With r2SCAN meta-GGA, we obtain for eta-AuSn₄ in #68 (biaxially strained by +0.5% in the (001) plane) a calculated E_gap of 0.00 eV.
With HSE03, we obtain for Ge3Si3N8 in C2 (+2.4% uniaxial strain along [001]) a calculated E_gap of 4.23 eV.
With PBE0, we obtain for Ge2N2O in Cmc21 (+1.5% biaxial strain in the (001) plane) a calculated E_gap of 4.53 eV.
With GGA-PBE, we obtain for ZrHfSe₄ in #123 (cell parameters taken from ZrVSe₄) a calculated E_gap of 0.00 eV.
Calculations on a 2D sheet of thallium(I) fluoride with HSE06@PBE yield a calculated E_gap of 4.53 eV.
Calculations on VMoSe4 in P21/m with rev-vdW-DF2 yield a calculated E_gap of 0.00 eV.
With GGA-PBEsol, we obtain for alpha-quartz silicon dioxide ((0001) plane strained biaxially by -4.5%, remaining dimensions unchanged) a calculated E_gap of 5.94 eV. In experiments on unstrained SiO2 (quartz, P3121), the band gap is 9.0 eV (approximate).
Calculations on ZnHgS₂ in #156 (cell parameters taken from CdHgS₂) with optB88-vdW yield a calculated E_gap of 0.16 eV.
With SCAN, we obtain for hafnium titanate in #4 a calculated E_gap of 2.86 eV. In experiments on HfTiO4 (orthorhombic, Pbcn), the optical gap is 3.42 eV (nanostructure, nanocrystalline sputtered film, allowed indirect transition, optical transmission).
With GW (G0W0@PBE), we obtain for CaCd₂As₂ in #164 a calculated E_gap of 0.61 eV.
Calculations on MgCd₃Cu₂O₆ in #156 with WC yield a calculated E_gap of 0.00 eV.
Calculations on Ge₄S₃Se₅ in #5 (biaxially strained by -2% in the (001) plane) with PBE0@PBE yield a calculated E_gap of 3.38 eV.